Computed values

At the PBEsol level, Ta4BC in P4/nbm shows a formation energy per atom of -0.38 eV per atom.
At the MACE-MPA-0+D3(BJ) (machine-learned potential) level, Sb4OSe4Te in Cm shows a V/N of 26.0 Å³ per atom.
At the PBEsol level, NbMo3O8 in C2/m shows a calculated band gap E_g of 0.00 eV.
At the PBEsol level, Ca2Mg4AsBi3 in P3m1 shows a V/N of 27.8 Å³ per atom.
At the PBE level, rock-salt RbF (-2% biaxial strain in the (110) plane) (remark: doubtful) shows a harmonic average of the effective mass of holes over crystal directions of 2.998 mₑ.
According to LDA, ordered Hf0.5Zr0.5C in R-3m has a V/N of 12.2 Å³ per atom.
At the PBE level, WSiC2 in R3m shows a formation energy per atom of 0.28 eV per atom.
At the PBEsol level, ScSi2TaO8 in I-4m2 (+1.5% biaxial strain in the (110) plane) shows a length of lattice vector a of 6.484 Å, a lattice parameter c of 6.005 Å, a mass per unit volume of 5.397 g/cm3, a ⟨d_NN⟩ of 1.711 Å, a distance from silicon to the closest atom in its first coordination shell of 1.639 Å and a maximum distance from Si to its first-shell neighbors of 1.639 Å.
According to PBE, GdAuSb2 in P4/nmm has a DOS near E_F (about ±0.2 eV) of 0.315 states/eV per atom, a spin polarisation in the vicinity of the Fermi level of -8.36 % and a maximum local spin moment of 7.069 Bohr magnetons.
According to r²SCAN, Ga7BP8 in Pm has a lowest optical phonon frequency at Γ (imaginary shown as negative) of 85.88 1/cm.
At the PBEsol level, ordered In0.5Al0.5P0.75As0.25 in Pmm2 (on the lattice of In2Ga2P3As) shows a calculated band gap E_g of 1.18 eV.
According to LDA, AlSb in F-43m (-1.5% biaxial strain in the (001) plane) has a lowest optical phonon frequency at Γ (imaginary shown as negative) of 320.2 1/cm, an average high-frequency dielectric constant of 11.70 and an orientationally averaged refractive index in the long-wavelength limit of 3.421. Experimentally, unstrained AlSb (F-43m) has an electronic permittivity of 10.24 (300 K). Experimentally, unstrained AlSb (cubic, F-43m) has a refractive index of 3.3 (at 1058 nm).